DFT results

Cu2ScGaO4 (P-3m1)
functional: SevenNet-l3i5+D3(BJ) (machine-learned potential)
elastic constant C44: 21.63 GPa
Poisson's ratio (Hill average): 0.363
longitudinal speed of sound in a polycrystal: 6.374 km/s
transverse speed of sound in a polycrystal: 2.955 km/s
elastic Debye temperature: 434.2 K

MoTiN2 (R-3m)
functional: PET-OMat-S (machine-learned potential)
elastic constant C44: 160.1 GPa
Poisson's ratio (Hill average): 0.362
longitudinal speed of sound in a polycrystal: 7.794 km/s
transverse speed of sound in a polycrystal: 3.622 km/s
elastic Debye temperature: 566.6 K

Au5CuSn6 (P-3m1)
functional: SevenNet-0 (machine-learned potential)
elastic constant C44: 13.67 GPa

HfPtSi (F-43m)
functional: GGA-PBE
elastic constant C44: 80.02 GPa

In2AsSb (P-4m2)
functional: GGA-PBEsol
elastic constant C44: 29.74 GPa
Poisson's ratio (Hill average): 0.296
Vickers hardness (empirical estimate): 3.447 GPa
longitudinal speed of sound in a polycrystal: 3.740 km/s
transverse speed of sound in a polycrystal: 2.011 km/s
elastic Debye temperature: 212.0 K

HfGeCSi (P3m1)
functional: PET-OMAD-S (machine-learned potential)
elastic constant C44: 44.20 GPa
Poisson's ratio (Hill average): 0.312
longitudinal speed of sound in a polycrystal: 4.968 km/s
transverse speed of sound in a polycrystal: 2.599 km/s
elastic Debye temperature: 331.9 K

Zn2SSe (P3m1)
functional: Stillinger-Weber (force field)
elastic constant C44: 35.41 GPa
Poisson's ratio (Hill average): 0.320
longitudinal speed of sound in a polycrystal: 5.255 km/s
transverse speed of sound in a polycrystal: 2.706 km/s
elastic Debye temperature: 324.9 K

hexagonal diamond Sn (P63/mmc)
functional: GGA-PBEsol
elastic constant C44: 18.42 GPa
Poisson's ratio (Hill average): 0.272
Vickers hardness (empirical estimate): 3.429 GPa
longitudinal speed of sound in a polycrystal: 3.581 km/s
transverse speed of sound in a polycrystal: 2.005 km/s
elastic Debye temperature: 203.3 K
lab value: Sn (I41/amd): Vickers hardness 5 kgf/mm², longitudinal speed of sound 3390 m/s (polycrystal), transverse speed of sound 1594 m/s (293 K); Sn (tetragonal, I41/amd): Poisson's ratio 0.33 (298 K); Sn (white, I41/amd): Debye temperature 195 K (calorimetric, low-temperature limit)

Cd4S2SeTe (P3m1)
functional: MACE-MPA-0 (machine-learned potential)
elastic constant C44: 11.96 GPa
Poisson's ratio (Hill average): 0.352
longitudinal speed of sound in a polycrystal: 3.423 km/s
transverse speed of sound in a polycrystal: 1.636 km/s
elastic Debye temperature: 176.6 K

CuO (P42/mmc)
functional: MACE-MPA-0 (machine-learned potential)
elastic constant C44: 15.38 GPa

Mo3Fe3Al2 (R-3m)
functional: MACE-MPA-0 (machine-learned potential)
elastic constant C44: 47.02 GPa
Poisson's ratio (Hill average): 0.384
longitudinal speed of sound in a polycrystal: 5.585 km/s
transverse speed of sound in a polycrystal: 2.420 km/s
elastic Debye temperature: 342.2 K

face-centered cubic elemental magnesium
functional: r²SCAN
elastic constant C44: 29.50 GPa
Poisson's ratio (Hill average): 0.320
longitudinal speed of sound in a polycrystal: 5.837 km/s
transverse speed of sound in a polycrystal: 3.002 km/s
elastic Debye temperature: 354.2 K
lab value: Mg (A3, P63/mmc): Poisson's ratio 0.291 (298 K); Mg (P63/mmc): longitudinal speed of sound 5823 m/s (293 K), transverse speed of sound 3163 m/s (293 K); Mg (phase not stated): Debye temperature 400 K (mostly from low-temperature calorimetry)

Mo4CoPtNi2 (P4/mmm)
functional: MACE-MPA-0 (machine-learned potential)
elastic constant C44: 132.4 GPa

CuSbOS (R3m)
functional: SevenNet-0 (machine-learned potential)
elastic constant C44: 2.75 GPa
Poisson's ratio (Hill average): 0.421
longitudinal speed of sound in a polycrystal: 3.402 km/s
transverse speed of sound in a polycrystal: 1.260 km/s
elastic Debye temperature: 160.8 K

Ti3Hf5C4 (P3m1)
functional: PET-OMat-S (machine-learned potential)
elastic constant C44: 45.70 GPa
Poisson's ratio (Hill average): 0.278
longitudinal speed of sound in a polycrystal: 4.790 km/s
transverse speed of sound in a polycrystal: 2.658 km/s
elastic Debye temperature: 357.9 K

In2GaAl2N5 (R3m)
functional: PET-OMAD-S+D3(BJ) (machine-learned potential)
elastic constant C44: 61.80 GPa